First-principles data

We ran optB88-vdW on Li5ScN2Te [P4/mmm] (remark: doubtful) and found that its density of electronic states g(E) within roughly 0.4 eV on either side of the Fermi level is 0.069 states/eV per atom.
We ran r2SCAN on a N dopant on a C site (N_C) in LiC₆ [Cmmm] (1 in 24) and found that its density of electronic states g(E) within roughly 0.4 eV on either side of the Fermi level is 0.149 states/eV per atom.
When a neutral vacancy on the Al sublattice (V_Al) in AuGaAl [R3̄m] (24-atom cell) is calculated with PBEsol, the density of electronic states g(E) within roughly 0.4 eV on either side of the Fermi level is 0.343 states/eV per atom.
We ran r2SCAN on Mo substituting for Fe in C15 HfFe2 [Fd-3m] (1 in 16) and found that its density of electronic states g(E) within roughly 0.4 eV on either side of the Fermi level is 0.532 states/eV per atom, its spin polarization near E_F is 3.92 %, its net spin magnetisation per cell is 26.98 μB and its max. atomic spin moment m_s is 2.405 μB.
We ran RPBE on MnVO₄ [Cmmm] and found that its density of electronic states g(E) within roughly 0.4 eV on either side of the Fermi level is 0.401 states/eV per atom, its spin polarization near E_F is -6.41 % and its max. atomic spin moment m_s is 2.620 μB.
We ran LAK on a neutral vacancy on the Sr sublattice (V_Sr) (17-fold site) in ordered SrPd₂AsSb₀.₅P₀.₅ [P4mm] (30-atom cell) and found that its density of electronic states g(E) within roughly 0.4 eV on either side of the Fermi level is 0.465 states/eV per atom.
We ran PBEsol on WTaSTe₃ [Pm] and found that its density of electronic states g(E) within roughly 0.4 eV on either side of the Fermi level is 0.424 states/eV per atom.
When a Se dopant on an As site (Se_As) in GaAlNAs [P3m1] (1 in 9) is calculated with vdW-DF-cx, the density of electronic states g(E) within roughly 0.4 eV on either side of the Fermi level is 0.114 states/eV per atom.
When α-Fe is calculated with r2SCAN, the density of electronic states g(E) within roughly 0.4 eV on either side of the Fermi level is 0.714 states/eV per atom, the spin polarization near E_F is -36.28 % and the max. atomic spin moment m_s is 2.675 μB. Measurements on it find an ordered moment of 2.175 μB (α, for Fe, 300 K, spin moment).
We ran RPBE on In₂NAs [Pmc2₁] and found that its density of electronic states g(E) within roughly 0.4 eV on either side of the Fermi level is 0.072 states/eV per atom.
We ran PBEsol on an Al dopant on a Si site (Al_Si) (site 2 of 6) in Si₆GeCSn₄ [Pm] (16.7% Al) and found that its density of electronic states g(E) within roughly 0.4 eV on either side of the Fermi level is 0.237 states/eV per atom.
We ran PBEsol on an O dopant on a S site (O_S) in NbSnS₂ [P6₃/mmc] (6.25% O) and found that its density of electronic states g(E) within roughly 0.4 eV on either side of the Fermi level is 0.281 states/eV per atom.
We ran PBE on a Sn dopant on an Al site (Sn_Al) (site 4 of 5) in Nb₂Rh₅Cu₂Al₅ [P4mm] (10% Sn) (remark: doubtful: the average over energy may be far from the value at the Fermi level itself, and can even change the other way) and found that its density of electronic states g(E) within roughly 0.4 eV on either side of the Fermi level is 0.439 states/eV per atom.
When I substituting for Te (next to 6 In) in In2GaTe3 [P-3m1] (1 in 12) is calculated with PBEsol, the density of electronic states g(E) within roughly 0.4 eV on either side of the Fermi level is 0.431 states/eV per atom.
When a neutral vacancy on the C sublattice (V_C) (next to 3 Si and 1 Sn) in ordered SnSi₁.₅Ge₀.₅C₂ [P3m1] (40-atom cell) is calculated with LDA, the density of electronic states g(E) within roughly 0.4 eV on either side of the Fermi level is 0.150 states/eV per atom.
When a neutral N vacancy (site 1 of 7) in Hf7ZrCN7 [P1] (32-atom cell) is calculated with PBEsol, the density of electronic states g(E) within roughly 0.4 eV on either side of the Fermi level is 0.257 states/eV per atom.
We ran GFN1-xTB (tight binding) on NbW₃Se₈ [P6̄m2] and found that its density of electronic states g(E) within roughly 0.4 eV on either side of the Fermi level is 0.320 states/eV per atom.
We ran LAK on Ta substituting for Sc in B2 ScAl [Pm-3m] (1 in 16) and found that its density of electronic states g(E) within roughly 0.4 eV on either side of the Fermi level is 0.482 states/eV per atom.
We ran GFN1-xTB (tight binding) on ordered Sn₀.₁Si₀.₄Ge₀.₅ [Cm] and found that its density of electronic states g(E) within roughly 0.4 eV on either side of the Fermi level is 0.079 states/eV per atom.
When a Nb dopant on a Ti site (Nb_Ti) (14-fold site) in ordered TiGe₀.₅Si₁.₅ [P2/c] (25% Nb) is calculated with revPBE, the density of electronic states g(E) within roughly 0.4 eV on either side of the Fermi level is 0.300 states/eV per atom.
We ran r2SCAN on a neutral C interstitial in ScSn3 [P63/mmc] (24-atom cell) and found that its density of electronic states g(E) within roughly 0.4 eV on either side of the Fermi level is 0.509 states/eV per atom.
We ran r2SCAN on C15 HfZn₂ and found that its density of electronic states g(E) within roughly 0.4 eV on either side of the Fermi level is 0.896 states/eV per atom.
When ordered Zr₃Co₂Ge₀.₅Si₂.₅ [Cm] is calculated with r2SCAN, the density of electronic states g(E) within roughly 0.4 eV on either side of the Fermi level is 0.699 states/eV per atom.
When ordered Ta₁.₅Nb₁.₅CN₂ [Cm] is calculated with PBE, the density of electronic states g(E) within roughly 0.4 eV on either side of the Fermi level is 0.246 states/eV per atom and the Ta₃CN₂–Nb₃CN₂ mixing energy (Amm2 endmembers as reference) is -0.539 meV/atom.